PBE+D3(BJ) gives substitutional antimony on the tungsten site (SbW) in hexagonal MoSe4W (P-6m2) (1 in 4) (remark: doubtful: the cell isn't fully relaxed) a net spin moment of the cell of 0.982 μB and a largest spin moment on one atom of 0.194 μB.
RPBE predicts that a neutral vacant nitrogen site (VN) (site 3 of 3) in monoclinic AsGa2In2N3 (Pm) (32-atom cell) (remark: doubtful) has a net spin moment of the cell of 0.154 μB and a largest spin moment on one atom of 0.021 μB.
GGA-PBE predicts that C substituting for N (site 6 of 6) in InAlN2 (Cm) (1 in 18) has a net spin moment of the cell of 0.999 μB and a largest spin moment on one atom of 0.231 μB.
PBEsol+U gives substitutional aluminum on the cadmium site (AlCd) (site 2 of 4) in rhombohedral Cd4S3Se2Zn (R3m) (8.33% Al) (remark: doubtful) a net spin moment of the cell of 0.004 μB and a largest spin moment on one atom of 0.000 μB.
HSE predicts that substitutional bismuth on the tellurium site (BiTe) in trigonal Cd3Se3TeZn (P3m1) (1 in 4) (remark: doubtful) has a net spin moment of the cell of 0.000 μB and a largest spin moment on one atom of 0.000 μB.
LDA predicts that a neutral arsenic interstitial (As_i) in monoclinic AlAsIn4P4 (Cm) (30-atom cell) (remark: doubtful) has a net spin moment of the cell of 0.418 μB and a largest spin moment on one atom of 0.060 μB.
GGA-PBE predicts that substitutional nitrogen on the oxygen site (NO) (2-fold site) in orthorhombic Li2O5Si2 (Ccc2) (1 in 20) has a net spin moment of the cell of 1 μB and a largest spin moment on one atom of 0.803 μB.
PBE+D3(BJ) predicts that C substituting for N (next to 3 Mg and 1 Sn) in MgSnN2 (R3m) (1 in 14) has a net spin moment of the cell of 1.074 μB and a largest spin moment on one atom of 0.829 μB.